{"formula": "Nb3Te", "sg": "Pm-3n", "case": "P substituting for Te, 1 in 8", "xc": "MACE-MPA-0 (machine-learned potential)", "substitution energy [eV]": -0.6}
{"formula": "Ag2ZnCl4", "sg": "#82", "case": "Au(Zn), 1/5 substitution", "xc": "PET-OMat-S (machine-learned potential)", "substitution energy [eV]": 2.9}
{"formula": "MgPb3S2Se2", "sg": "R3m", "case": "Bi substituting for Pb (next to 6 S), 1 in 12", "xc": "HSE06", "remark": "doubtful: it includes the strain energy of another functional's geometry", "substitution energy [eV]": 1.4}
{"formula": "SnGe5Si2", "sg": "#25", "case": "In(Sn), 1/4 substitution", "xc": "PBEsol", "substitution energy [eV]": 0.5}
{"formula": "TiNbGa6", "sg": "P4/mmm", "case": "Pb substituting for Ga (next to 8 Ga and 4 Nb), 1 in 24", "xc": "PBEsol", "substitution energy [eV]": 2.3}
{"formula": "Ba2Ag4Sn3Bi", "sg": "#115", "case": "Sb(Sn) (4-fold site), 1/12 substitution", "xc": "PBEsol", "substitution energy [eV]": -0.1}
{"formula": "Sr3MnN3", "sg": "#63", "case": "Pt(Mn), 1/4 substitution", "xc": "PBEsol", "substitution energy [eV]": 1.7}
{"formula": "HfGe2SiO8", "sg": "#6", "case": "Sb(Si), 1/4 substitution", "xc": "PBEsol", "substitution energy [eV]": 4.6}
{"formula": "MgB4", "sg": "#62", "case": "Be(B) (5-fold site), 1/32 substitution", "xc": "OFR2", "remark": "doubtful", "substitution energy [eV]": 1.5}
{"formula": "Nb3S4", "sg": "P63/m", "case": "K substituting for Nb, 1 in 12", "xc": "r2SCAN", "substitution energy [eV]": 2.4}
{"formula": "ZrPdAs", "sg": "#157", "case": "Nb(Zr), 1/9 substitution", "xc": "r2SCAN", "substitution energy [eV]": 1.5}
{"formula": "SbTe", "sg": "#164", "case": "Li(Sb) (site 2 of 3), 1/24 substitution", "xc": "r²SCAN+D3(BJ)", "substitution energy [eV]": -1.5}
{"formula": "CdZn3Se4", "sg": "#25", "case": "Li(Zn) (site 2 of 2), 1/12 substitution", "xc": "HSE06", "remark": "doubtful: it includes the strain energy of another functional's geometry", "substitution energy [eV]": 0.8}
{"formula": "AlSe", "sg": "#186", "case": "Br(Se) (site 4 of 4), 1/24 substitution", "xc": "PBEsol+D3(BJ)", "remark": "doubtful: it includes the strain energy of another functional's geometry", "substitution energy [eV]": 0.6}
{"formula": "LiC2O2", "sg": "#12", "case": "Si(C) (site 2 of 2), 1/20 substitution", "xc": "HSE06", "substitution energy [eV]": -0.1}
{"formula": "Sr3Ca2Sb3", "sg": "#193", "case": "Ba(Ca), 1/8 substitution", "xc": "PBEsol", "substitution energy [eV]": 0.1}
{"formula": "Ge7Si7C2", "sg": "#1", "case": "O(C) (next to 4 Si), 1/4 substitution", "xc": "LDA", "remark": "doubtful: it includes the strain energy of another functional's geometry", "substitution energy [eV]": -3.8}
{"formula": "Hg2Zn4SeTe5", "sg": "#8", "case": "Cd(Hg) (next to 2 Se and 2 Te), 1/6 substitution", "xc": "mBEEF", "remark": "doubtful: it includes the strain energy of another functional's geometry", "substitution energy [eV]": -0.8}
{"formula": "Zr2TaC2N", "sg": "P3m1", "case": "Si substituting for C (next to 3 Ta and 3 Zr), 1 in 8", "xc": "PET-OMat-S (machine-learned potential)", "substitution energy [eV]": 3.0}
{"formula": "YPt2Ni3", "sg": "#191", "case": "Lu(Y), 1/6 substitution", "xc": "HSE06", "remark": "doubtful: it includes the strain energy of another functional's geometry", "substitution energy [eV]": 0.0}
{"formula": "La5Co2Te", "sg": "#69", "case": "Al(Co), 1/8 substitution", "xc": "r2SCAN", "remark": "doubtful: it includes the strain energy of another functional's geometry", "substitution energy [eV]": -1.3}
{"formula": "MgCrFe2B4", "sg": "#47", "case": "C(B) (3-fold site), 1/16 substitution", "xc": "MACE-MPA-0 (machine-learned potential)", "substitution energy [eV]": 1.5}
{"formula": "Pt7Pd", "sg": "#225", "case": "Al(Pt) (next to 12 Pt), 1/28 substitution", "xc": "r²SCAN+SOC", "substitution energy [eV]": -2.8}
{"formula": "In2S3", "sg": "#141", "case": "Ga(In) (site 1 of 3), 1/16 substitution", "xc": "vdW-DF2", "remark": "doubtful: it includes the strain energy of another functional's geometry", "substitution energy [eV]": 0.2}
{"formula": "Nb6CP2", "sg": "#12", "case": "Ti(Nb) (14-fold site), 1/18 substitution", "xc": "LDA", "remark": "doubtful: it includes the strain energy of another functional's geometry", "substitution energy [eV]": -0.4}
{"formula": "InSiTe3", "case": "Ga substituting for In in a sheet, 1 in 6", "xc": "PBEsol", "substitution energy [eV]": 0.3}
{"formula": "CoSn2", "sg": "I4/mcm", "case": "Pd substituting for Co, 1 in 8", "xc": "r2SCAN", "substitution energy [eV]": -1.0}
{"formula": "Ca2Pd3Sb", "sg": "#194", "case": "Sn(Sb), 1/6 substitution", "xc": "AM05", "remark": "doubtful: it includes the strain energy of another functional's geometry", "substitution energy [eV]": 0.3}
{"formula": "Pt3SeS5", "case": "Sb(Pt) (next to 6 S) in a sheet, 1/9 substitution", "xc": "PET-OMat-S+D3(BJ) (machine-learned potential)", "substitution energy [eV]": 0.2}
{"formula": "Sr3Cd2P4", "sg": "#12", "case": "Si(P) (8-fold site), 1/16 substitution", "xc": "r2SCAN", "substitution energy [eV]": 1.5}
{"formula": "PtSe2", "sg": "#166", "case": "Bi(Pt), 1/8 substitution", "xc": "SOGGA11", "remark": "doubtful: it includes the strain energy of another functional's geometry", "substitution energy [eV]": 1.1}
{"formula": "Ti2WNi", "sg": "#225", "case": "Zr(Ti), 1/16 substitution", "xc": "PET-MAD-S 1.6 (machine-learned potential)", "substitution energy [eV]": 0.5}